Simulation summary

Calculations on LiZrCoSi in F-43m, no. 216 with RPA@r²SCAN (remark: doubtful: it includes the strain energy of another functional's geometry) yield a heat of formation of -0.55 eV/atom.
Calculations on Hf3AuN in Pm-3m, no. 221 with r2SCAN yield a heat of formation of -1.00 eV/atom.
With TM, we obtain for ordered In0.5Al0.5Te in R-3m, no. 166 a heat of formation of -0.26 eV/atom.
With HSE06, we obtain for Sn2CdBi2 in I4/mmm, no. 139 a heat of formation of 0.22 eV/atom.
Calculations on Al6BAs7 in R3m, no. 160 with r2SCAN yield a heat of formation of -0.45 eV/atom.
Calculations on In3Al2BP6 in P3m1, no. 156 with PBEsol yield a heat of formation of -0.16 eV/atom.
With HSE06, we obtain for AgFeIr2 in Fm-3m (remark: doubtful: it includes the strain energy of another functional's geometry) a heat of formation of 0.30 eV/atom.
Calculations on Mg3Hg2ZnTe6 in Cm with LDA (remark: doubtful: it includes the strain energy of another functional's geometry) yield a heat of formation of -0.48 eV/atom.
Calculations on InAl3Sb3As in P3m1 with MACE-MPA-0 (machine-learned potential) yield a heat of formation of -0.18 eV/atom.
Calculations on VSn2Se6 in P-31m with LDA (remark: not the ground state; doubtful) yield a heat of formation of -0.41 eV/atom.
Calculations on InSbF6 in R-3, no. 148 with rSCAN (remark: doubtful: it includes the strain energy of another functional's geometry) yield a heat of formation of -2.44 eV/atom.
Calculations on Ba2SrIn3Sn3H3 in R3, no. 146 with LDA (remark: doubtful: it includes the strain energy of another functional's geometry) yield a heat of formation of -0.52 eV/atom.
Calculations on ordered Al0.25Ga0.75P0.5As0.5 in R3m, no. 160 with MACE-MPA-0 (machine-learned potential) yield a heat of formation of -0.42 eV/atom.
Calculations on NiPtAgCuRu4 in Pmm2, no. 25 with SOGGA yield a heat of formation of 0.39 eV/atom.
With HSE06, we obtain for SiSe in P6_3mc, no. 186 (remark: doubtful: it includes the strain energy of another functional's geometry) a heat of formation of 0.31 eV/atom.
Calculations on ordered Lu2Si1.5Ge0.5O7 in R-3m, no. 166 with MACE-MPA-0 (machine-learned potential) yield a heat of formation of -3.18 eV/atom.